First-principles data

wurtzite ZnO with Mg on 4.17% of the cation sites, stress-free, one quasi-random Zn46Mg2O48 cell / GGA-PBEsol (remark: not checked against measurements) / longitudinal sound speed along c at open circuit 6.41 km/s
TiSi2 (Cmcm), vacancy on the Si sublattice, Wyckoff multiplicity 4, site symmetry m2m, lowest such form found / PBEsol + dilute-defect thermodynamics with r2SCAN vibrations (remark: the same calculation in r2SCAN missed its lab check on diffusion in compounds) / log10 of the equilibrium concentration per lattice site at 400 °C (stoichiometric crystal) -7.6 / log10 of the equilibrium concentration per lattice site at 400 °C (0.2 at.% excess Si) -10.3 / log10 of the equilibrium concentration per lattice site at 400 °C (0.2 at.% excess Ti) -3.4
PbTiO3 with the perovskite structure, (001)-oriented film under +2% biaxial strain, Amm2 phase, pseudocubic axes with a ≤ b / GGA-PBEsol (remark: the same calculation in r2SCAN+rVV10 missed its lab check; the cell is polar, so this may be a frozen ferroelectric's response; r2SCAN+rVV10 missed a lab check of how strain shifts anatase's soft mode) / soft-mode frequency along a 45 cm-1 / soft-mode frequency along b 45 cm-1 / soft-mode frequency along c 70 cm-1 / soft-mode share of the ionic permittivity along a 0.89 / soft-mode share of the ionic permittivity along b 0.89 / soft-mode share of the ionic permittivity along c 0.72
ZrO2:La (Pca2₁, 12.5% cation-site substitution, 3.12% of O sites vacant for charge balance), fully relaxed, one Zr28La4O62 special quasirandom structure (SQS), single-domain, x_1 along the long axis and x_3 along P, with P referenced to fluorite / r2SCAN+rVV10 (remark: the polar phase is strongly distorted) / clamped-ion elastic constant C33 417 GPa
aqueous cleavage of the Si-P bond of SiH2(OH)-PH2 (a cluster model of phosphorus-doped silicon) by water, +3 explicit H2O, pure H2O, direct, no adduct, not the lowest path found / LC-ωPBE-D3(BJ)/SMD//B3LYP-D4 (remark: this method missed its lab check; rough, as a constrained structure stands in for a saddle) / Gibbs energy barrier at 25 °C (largest rise from the reactants or any minimum reached first) 104.0 kJ/mol
bare (0001) face of ruthenium, reaction RuO4 → RuO3* + O* at a full inhibitor layer of 3-hexyne (bound by hexyne → C6H9* + ½ H2; 3.2 per nm²), less one molecule per cell,, simulation cell cross-section 1.57 nm² / r2SCAN+rVV10 (remark: not checked against measurements; other bonds change too) / reaction energy (from the separated reactants to the adsorbed products) -5.16 eV
amorphous SiO2 with 4.1 OH per nm², carrying the product of O-H* + Mo(PhEt)2 → O-Mo(PhEt)(PhEt·H)*, reaction Mo(PhEt)(PhEt·H)* + H2 → MoH(PhEt)(PhEt·H)* + H* (with that H on an atom that held the fragment), 1.45 nm² surface unit cell, gas-phase pressure of 10 Pa / transition-state theory on optB88-vdW//r2SCAN+rVV10 (remark: not checked against measurements; a lower path may exist; a structure isn't fully relaxed; one patch of a glass that a learned potential made; the precursor's own reaction is doubtful; the saddle covers only part of the step; the slab has a lower form) / Arrhenius activation energy of the reaction from the adsorbed state (250 °C) 1.04 eV / log10 of the rate constant of the reaction from the adsorbed state in s⁻¹ (250 °C) 1.3 / log10 of the forward rate per site in s⁻¹, ignoring the reverse reaction (250 °C) -6.2
C (Fd-3m), Sb at a substitutional site, net charge +1 per defect, number density 1 x 10^20/cm^3, scattering by free charge carriers excluded / HSE06 (partly with r2SCAN force constants) + T-matrix and Boltzmann transport (remark: the same calculation in r2SCAN missed its lab check on dopants that give free carriers; from a small supercell, whose images affect the defect strongly) / mean phonon-defect scattering rate from the force-constant change alone (4 THz) 0.18 ns⁻¹ / mean phonon-defect scattering rate from the force-constant change alone (6 THz) 0.97 ns⁻¹ / mean phonon-defect scattering rate from the force-constant change alone (8 THz) 3.5 ns⁻¹ / mean phonon-defect scattering rate from the force-constant change alone (12 THz) 28 ns⁻¹ / mean phonon-defect scattering rate from the force-constant change alone (16 THz) 160 ns⁻¹ / mean phonon-defect scattering rate from the force-constant change alone (24 THz) 96 ns⁻¹
the reaction TaHCl4* + H* → TaCl4* + H2* on Al-terminated Al3Ta(110) / harmonic transition-state theory on RPBE//rev-vdW-DF2 (remark: the program warned about an electronic state) / log10 of the backward rate constant in s⁻¹ (300 °C, per site at unit coverages) -0.9
reaction Al(CH3)3* → Al(CH3)2* + CH3* on Al/Ni-terminated NiAl(110) precovered with 3.7 (Cp) per nm², cell cross-section 1.64 nm^2 / harmonic transition-state theory on RPBE//rev-vdW-DF2 (remark: the barrier may be too high, as the path starts above the reactants' lowest state; the saddle has no imaginary mode on a rigid slab; the saddle is mainly another motion than the bond's breaking; may be too fast, as any rise to the separated fragments isn't counted) / log10 of the reaction probability per collision from the gas (300 °C, if the layer doesn't block it) -24.9
zinc blende BAs, Ta-on-B substitution, chemical potentials referenced to the elemental phases / HSE (remark: a hybrid suits this metal reservoir poorly; not checked against measurements) / formation energy with Fermi level at valence band top (charge -2) 8.08 eV
Si(001)-2×1 with adsorbed H on all spectator sites, band of the Si-H stretch of SiH2 bonded to C and Ge (2 modes per cell) at the reacting site after the step SiH3CH3(g) → SiH2CH3* + H* (at the two atoms of one dimer (bare Ge and bare Ge)), supercell cross-section 2.4 nm² / rev-vdW-DF2 (remark: not checked against measurements; the product may have lower forms) / infrared intensity (per cell, field normal to the surface) 33 km/mol
oxygen-vacancy–hydrogen complex near the interface of an amorphous Al2O3 film on amorphous InGa3Zn2O8, 0.8 Å deep in a-InGa3Zn2O8, measured from interface 2 / r²SCAN (remark: one site in one model; a lower structure may be missing; the passivant doesn't stay bonded at the defect; includes a wider rearrangement of the stack; not checked against measurements) / binding energy (positive if bound) relative to interstitial H 5.5 Å into the amorphous InGa3Zn2O8 (Fermi level at the VBM of amorphous InGa3Zn2O8) -0.07 eV / binding energy (positive if bound) relative to interstitial H 5.5 Å into the amorphous InGa3Zn2O8 (Fermi level at mid-gap of amorphous InGa3Zn2O8) -0.07 eV / binding energy (positive if bound) relative to interstitial H 5.5 Å into the amorphous InGa3Zn2O8 (Fermi level at the CBM of amorphous InGa3Zn2O8) -0.07 eV
one Cr atom on free-standing monolayer 1H-MoS2 with Nb in place of one Mo / RPBE on r2SCAN+rVV10 geometries (remark: the same calculation in r2SCAN+rVV10 missed its lab check) / binding energy (at its deepest site, against the free atom, positive if bound) 2.47 eV / energy relative to the free atom (at the transition state for passing through) 1.35 eV / energy relative to an adatom on the pristine sheet (at its deepest site) -1.63 eV / energy relative to an adatom on the pristine sheet (at the transition state for passing through) 2.19 eV
Cu (Fm-3m), vacancy-trapped chlorine, equilibrated vacancies, P_HCl = P_H2 = 1 bar, provided no compound phase forms / RPBE on rescaled r2SCAN geometries (remark: not checked against measurements) / log10 of the solubility in Cl atoms per host atom (100 °C) -40.2 / log10 of the solubility in Cl atoms per host atom (400 °C) -24.0 / log10 of the solubility in Cl atoms per host atom (800 °C) -16.3
amorphous InGaZnO4 (cooled at 3 K/ps), In atom (bonded to 5 O; 2.78 Å from the defect) at interstitial H (charge +1; as a hydroxyl; nearest metals Zn at 2.4 Å, Zn at 2.5 Å, In at 2.6 Å, In at 2.8 Å and Ga at 3.3 Å) / LAK on r2SCAN geometries (remark: such values missed their lab check, which had only other elements; a learned potential made the glass) / quadrupole coupling C_Q of ¹¹⁵In 310 MHz
In-N bond breaking by HBr(aq) in InN modeled as an In(OH)2(H2O)-NH2 cluster, 3 more waters included explicitly, 1 mol dm⁻³ etchant with its components already associated, metal first takes up the new ligand / ωB97M-V/SMD//B3LYP-D4 (remark: this method missed its lab check; includes the metal's uptake of water; the metal may hold too few waters) / Gibbs energy of the reactant complex relative to the separated reactants (25 °C) -53.4 kJ/mol / Gibbs energy of the first transition state relative to the separated reactants (In-Br forms, 25 °C) -47.5 kJ/mol / Gibbs energy of the intermediate relative to the separated reactants (with the bond whole and a new group other than water on the metal, 25 °C) -71.4 kJ/mol / Gibbs energy of the second transition state relative to the separated reactants (In-N breaks, 25 °C) -31.8 kJ/mol / Gibbs energy of the product complex relative to the separated reactants (25 °C) -52.3 kJ/mol
Al2SiO5 glass, reaction Si-O + H2O → Si-OH + H-O of one molecule with one Si-O bond, single site picked for low TS energy, d(Si–O) = 1.61 Å, attacked Si coordination 4 O, leaving O coordination 1 Si + 1 Al, ∠Si–O–Al = 122° / PBE0-D3(BJ) on r2SCAN+rVV10 geometries (remark: a learned potential made the glass) / calculated gap of the cell at Γ (before the molecule comes) 6.51 eV / calculated gap of the cell at Γ (with the molecule beside it, before it reacts) 6.45 eV
Ga-doped, O-deficient tetragonal ZrO2 (P42/nmc) with Ga on 12.5% of cation sites and compensating vacancies on 3.12% of O sites, polar-phase (001) in-plane lattice, ε_∥ = -2%, this phase in its lowest-energy epitaxial orientation, single quasirandom Zr28Ga4O62 supercell / r²SCAN (remark: the same calculation in r2SCAN+rVV10 missed its lab check; the tetragonal cell is distorted, and is tetragonal only on average) / mean static permittivity (at fixed strain) 29.6 / static permittivity normal to the film (at fixed strain, with its fourfold axis along the film's normal) 25.6 / lowest principal static permittivity (at fixed strain) 25.6 / middle principal static permittivity (at fixed strain) 29.7 / highest principal static permittivity (at fixed strain) 33.5
Li2AuSn (F-43m), geometry optimized at the r²SCAN level / r2SCAN+SOC / mean Fermi velocity 10.8 ×10⁵ m/s
freestanding ZrO2 membrane with (-111) faces and 6 cation layers, derived from the monoclinic P21/c polymorph, clean surfaces, 1 Sr substituting for Zr and 1 O vacancy per 44 Å² cell, dopants in the subsurface (second) cation layer / one-shot HSE06 on r2SCAN+rVV10 orbitals and geometries (remark: not checked against measurements; the k-mesh can miss a band edge) / ionisation energy (face near the dopants) 7.36 eV / ionisation energy (far face) 7.53 eV / electron affinity (face near the dopants) 2.34 eV / electron affinity (far face) 2.51 eV / calculated band gap (counting any surface states) 5.02 eV
interstitial hydrogen in amorphous indium gallium oxide (In:Ga = 3:1) / HISS (remark: a learned potential made the glass; not checked against measurements) / standard deviation over samples of the transition level (+1/-1, between each charge's most stable site, counting only the hydride at -1) 0.17 eV
gaseous ReI5⁻, anion of: rhenium pentaiodide / ωB97M-V//ωB97X-D3(BJ) / ground-state spin multiplicity 4
TiSi (Pnma), randomly placed interstitial O atoms, 6.2 per 100 lattice sites, atoms at rest, averaged over directions / r2SCAN + Kubo-Greenwood on PBEsol geometries (remark: not checked against measurements; may be somewhat high, as the method gives the perfect crystal a resistivity too; the host has few or slow carriers, so it may be off severalfold) / residual resistivity 162 μΩ cm / residual resistivity per defect concentration 26 μΩ cm per % of sites
Ge(SiH3)(OH)2-SiH3 + HOCl reaction in water (Ge–Si bond oxidation, cluster model of SiGe), microsolvated by 3 additional H2O, c(etchant) = 1 mol/L, oxidation in multiple steps / ωB97M-V/C-PCM//B3LYP-D4 (remark: this method missed its lab check; the change with temperature is unreliable; ωB97M-V's barriers for Ge and SiGe are far above those from measured etch rates) / log10 of the Eyring rate per bond in s⁻¹ (80 °C, 1 mol/L of etchant) 1.4
NH2NH on Mo(110) at an initial Cp coverage of 2.3 nm⁻², cell cross-section 1.75 nm^2 / optB88-vdW//rev-vdW-DF2 (remark: the same calculation in rev-vdW-DF2 missed its lab check on clean surfaces) / formation energy (against NH3(g) and H2(g)) -0.15 eV
a 5-layer stack of MoSe2 in AbA BcB AbA BcB AbA stacking, sites lettered from the bottom, anions in capitals / DFT-LDA (remark: not checked against measurements; the LDA lacks long-range dispersion) / interlayer binding energy (per interface) 12.86 meV/Å²
0.781 at.% B-substituted Si (Fd-3m, impurity density 3.9×10²⁰ cm⁻³), periodically doped with neutral impurities, r2SCAN cell parameters from before doping, excluding SOC / LAK on r2SCAN geometries (remark: not checked against measurements) / calculated band gap of the undoped host 1.136 eV
a free-standing (101) film of 2 cation layers cut from polar orthorhombic (Pmn21) HfO2, indexed on a 3.4 × 5.1 × 3.8 Å cell, bare, faces named by its polarization as cut / r2SCAN+rVV10 (remark: not checked against measurements; the film left that phase as it relaxed, and what it became depends on the search) / mean bond length of O bound to 2 cations (at the polarization's negative face) 2.00 Å / mean Bader charge of O bound to 2 cations (at the polarization's negative face) -1.27 e / mean bond length of O bound to 3 cations (at the polarization's negative face) 2.07 Å / mean Bader charge of O bound to 3 cations (at the polarization's negative face) -1.31 e
rock-salt TaC (Fm-3m), Mg on Ta's site / GGA-PBEsol (remark: not checked against measurements) / isotropic principal value of the elastic dipole (positive if it expands the crystal) -0.4 eV
short-circuited W(110)/HfO2(001)/W(110) capacitor with a monoclinic (P21/c) film, 8 cation planes thick, clamped to the polar phase's lattice, twofold axis a along the polar phase's long axis, bcc W strained to fit the film, abrupt single-domain model, at the narrower of its two interfaces / r2SCAN+rVV10 (remark: not checked against measurements; the film reconstructed here) / distance from the film's outermost cations to the electrode's first plane 2.76 Å / buckling of the electrode's first plane 0.28 Å / Bader charge of the nearer half of the electrode 1.42 e/nm² / mean Bader charge of the film's outermost O -1.27 e / greatest height of the film's O beyond its outermost cations 1.17 Å
amorphous In-Ga-Zn oxide (In:Ga:Zn = 5:1:3), O atom (bonded to 3 In and 1 Zn; 2.75 Å from the defect) at an O vacancy holding two H (charge 0; as two H on metals; the missing O was bonded to 3 In and 1 Zn; nearest metals In at 2.0 Å, In at 2.5 Å, Zn at 2.5 Å, In at 2.7 Å and In at 2.8 Å) / r²SCAN (remark: such values missed their lab check; a learned potential made the glass; includes a lasting rearrangement of the glass) / quadrupole coupling C_Q of ¹⁷O 3.04 MHz / field-gradient asymmetry η 0.17